## potassium hexafluorotantalate (Fm$\bar{3}$m, #225)
PBEsol results
Voigt–Reuss–Hill shear modulus: 5.87 GPa
Young's modulus E in the Hill approximation: 15.76 GPa
elastic tensor component C$_{11}$: 43.70 GPa
elastic tensor component C$_{12}$: 3.22 GPa
elastic tensor component C$_{44}$: 1.67 GPa

## TiVRu$_2$N$_2$ (Imm2, #44)
r2SCAN results
theoretical density: 8.113 g/cc
average nearest-neighbor distance: 1.999 angstrom
a: 4.000 angstrom
cell parameter along the b axis: 4.108 angstrom
lattice constant c: 8.197 angstrom
average of the 3 shortest interatomic distances from the Ru site: 2.081 angstrom

## Cd2CuZnO4 (P-42m)
WC results
remark: doubtful: the run may have ended in a false, metastable or unconverged electronic or spin state
total magnetic moment per atom: 0.0 Bohr magnetons per atom

## Hf2RhCu3 (P4mm)
r2SCAN+rVV10 results
mean density of states in a window of roughly ±0.2 eV centred on E$_F$: 0.460 states/eV per atom

## FeNi$_4$Ge$_3$ (P4/mmm, #123)
rev-vdW-DF2 results
mean density of states in a window of roughly ±0.2 eV centred on E$_F$: 0.691 states/eV per atom
spin polarization ratio near the Fermi energy: -29.33 %
highest spin moment of any atom: 2.612 Bohr magnetons

## Pd$_3$Si$_2$ (P$\bar{3}$m1, #164)
PET-OMAD-S (machine-learned potential) results
volume per atom: 15 Å³ per atom

## Cs2PbCl2At2 (I4/mmm), +2% uniaxial strain along [110], other dimensions held
PET-MAD-S 1.6 (machine-learned potential) results
energy relative to the unstrained structure: 1.591 meV/atom
longitudinal stress in uniaxial tension (+) or compression (−): 0.548 GPa

## GeSi$_2$C$_2$Sn (I$\bar{4}$m2, #119)
PBEsol results
computed E$_g$: 0.0 eV